Simulation summary

Compound	Symmetry	System	Method	Remark	Result
CdSiH₆	R3̄	-	PBEsol	-	bulk modulus 23 GPa
SmAsO4	I41/a	+1.6% biaxial strain in the (001) plane	PBEsol+SOC	-	magnetic moment 0.83 μB/atom
BaBiSe₂F	P4/nmm	+1.5% axial strain in the [110] direction	PBEsol	-	energy relative to the unstrained cell 1.527 meV/atom; uniaxial stress, positive in tension 1.236 GPa
Zn3Sb2	C2/m	+2.4% biaxial strain in the (010) plane, other dimensions held	PBEsol	doubtful: the average over energy may be far from the value at the Fermi level itself, and can even change the other way	density of states within about 0.2 eV of the Fermi level 0.040 states/eV per atom
AlGaSb₂O₈	Cm	-	PBEsol	-	volume 12.2 Å³/atom
TiGe₂O₆	P3̄1m	using the ZrGe₂O₆ cell parameters	TASK	doubtful	electron effective mass 1.92 m_e
C₆H₁₀Cl₄N₄Pt	P1̄	under 1.5 GPa	HISS	-	theoretical smallest direct gap 4.862 eV
NiAs-type aluminium arsenide	P6₃/mmc	-	LDA (VWN)	-	density of states within about 0.2 eV of the Fermi level 0.207 states/eV per atom; mean Fermi velocity 6.683 10⁵ m/s
ScTi₂In₃	Cmmm	-	MGGAC	-	density of states within about 0.2 eV of the Fermi level 0.879 states/eV per atom
Mn₃Fe₂Pd	P3m1	-	PBEsol	not the ground state; doubtful	volume 11.1 Å³/atom
lutetium sesquisulfide (Lu₂S₃)	R3̄m	under biaxial strain of +1% in the (0001) plane	rev-vdW-DF2	-	electron effective mass 0.55 m_e
Zn₂Si₂P₃Sb	C2	-	PBEsol	-	volume 20.6 Å³/atom